Simulation summary

compound; space group; case; theory; result; experimental value
ordered Ge1.5Si1.5N4; C2, monoclinic; +2.4% uniaxial strain along [001], other dimensions held; DFT (PBEsol); "average nearest-neighbour interatomic distance 1.777 Å; minimum first-shell distance around Ge 1.845 Å; longest center-to-vertex distance in the Ge coordination polyhedron 1.881 Å"; -
ZrSi2N4; Pm, monoclinic; -; DFT (PBEsol); computed Eg 2.09 eV; -
Al3Ga3PAs5; P3m1, trigonal; -; PET-OMat-S+D3(BJ) (machine-learned potential); bulk modulus B0 72 GPa; -
WHfO5; Pmma, orthorhombic; at 5 GPa; PET-MAD-S 1.6 (machine-learned potential); lowest zone-centre optic mode frequency (negative when imaginary) -231.7 1/cm; -
MnSr2S4; I4/mmm, tetragonal; +3.6% biaxial strain in the (001) plane; revTPSS; "density of states within about 0.2 eV of the Fermi energy 0.493 states/eV per atom; spin polarization near EF 6.98 %; maximum spin magnetic moment on a single atom 3.243 μB"; -
willemite-II silicon nitride; I-43d, cubic; -; PET-OMAD-S (machine-learned potential); E_form -1.17 eV/atom; Si3N4 (phase not stated): formation enthalpy -787.8 kJ/mol (298.15 K)
rhodium germanide; Pm-3m, cubic; -; DFT (r2SCAN); "density of states within about 0.2 eV of the Fermi energy 1.111 states/eV per atom; mean Fermi speed 3.651 10⁵ m/s"; -
In3SbS2Se4; Cm, monoclinic; +1.5% uniaxial strain along [100]; PET-MAD-S 1.6+D3(BJ) (machine-learned potential); average volume per atom 25.5 Å³/atom; -
tetragonal sodium tantalate; -; -; DFT (PBEsol); "single-crystal elastic constant C44 87.84 GPa; Hill-averaged Poisson ratio 0.185; polycrystalline longitudinal sound velocity 6.522 km s⁻¹; isotropic aggregate VS 4.054 km s⁻¹; Debye temperature (elastic) 582.1 K"; -
Fe2MnY4B6; R-3m, rhombohedral; -; DFT (PBE); E_form -0.42 eV/atom; -
NiV2; Fm-3m; -; DFT (PBEsol); average volume per atom 14.0 Å³/atom; -
In4CdZnSe8; C2, monoclinic; +0.5% uniaxial strain along [001]; DFT (PBEsol); computed Eg 0.86 eV; -